Calculated properties

trigonal HgZn3STe3 [P3m1], (11-20) surface, 6.4 Å film / DFT (r2SCAN) / IP: 5.6 eV
Ba5Bi2O2 [C2/m] / DFT (r2SCAN) (remark: doubtful) / hole effective mass (harmonic mean over directions): 1.259 mₑ
Ga2Al2AsSb3 [Cm], neutral Ga-on-Sb antisite (site 6 of 6), 48-atom cell, from the pure elements / MS0 (remark: doubtful: it includes the strain energy of another functional's geometry) / formation energy E_f: 2.1 eV
hexagonal SmCuSi [P63/mmc], substitutional As impurity at the Si site, 1 in 8 / DFT-PBEsol / density of states N(E) averaged over approximately EF ± 0.4 eV: 2.757 states/eV per atom / highest spin moment of any atom: 5.466 μ_B
tetragonal CdHg2Zn2Se5 [I-4m2], (100) surface, 6.3 Å film / hybrid DFT (HSE06) / IP: 5.9 eV
tetragonal SrCo4Ge6 [I-42m], (001) surface, 8.5 Å film / hybrid DFT (HSE06) (remark: doubtful: it includes the strain energy of another functional's geometry) / surface energy: 1.3 J/m²
orthorhombic SrCuO2 [Cmcm], substitutional S impurity at the O site (3-fold site), 1 in 16 / BLYP / density of states N(E) averaged over approximately EF ± 0.4 eV: 0.169 states/eV per atom
Au3In2Sb [Cmcm], (010) surface, 3.7 Å film / DFT-PBEsol / surface energy: 0.6 J/m²
tetragonal Fr2PdF4 [P4/mmm], substitutional Cu impurity at the Pd site, 1 in 4 / BEEF-vdW / theoretical maximum bandgap in the neighbourhood of the Fermi energy: 1.244 eV / theoretical energy separation between the highest filled and lowest empty states: 1.244 eV
Sc2Sb [P4/nmm], (101) surface, 3.7 Å film / SOGGA (remark: doubtful: it includes the strain energy of another functional's geometry) / surface energy: 1.6 J/m²
triclinic In7GaPAs7 [P1], substitutional Sb impurity at the As site (site 5 of 7), 1 in 14 / r2SCANh+SOC / theoretical maximum bandgap in the neighbourhood of the Fermi energy: 0.636 eV / theoretical energy separation between the highest filled and lowest empty states: 0.636 eV
1T-HfTe2 [P-3m1] / rev-vdW-DF2 / formation energy per atom: -0.8 eV/atom
rhombohedral Y2Rh3Au [R-3m], substitutional In impurity at the Au site, 1 in 4 / DFT-PBEsol / density of states N(E) averaged over approximately EF ± 0.4 eV: 0.770 states/eV per atom
tetragonal MgIn2Ga2 [P4/mbm], (100) surface, 10.8 Å film / DFT (r2SCAN) / density of states N(E) averaged over approximately EF ± 0.2 eV: 0.388 states/eV per atom
Ta2AlC MAX phase [P63/mmc] / HSE12 / density of states N(E) averaged over approximately EF ± 0.4 eV: 0.235 states/eV per atom
monoclinic Ba4Ca8AlPb3 [Cm] / PET-OMat-S (machine-learned potential) / incompressibility: 20 GPa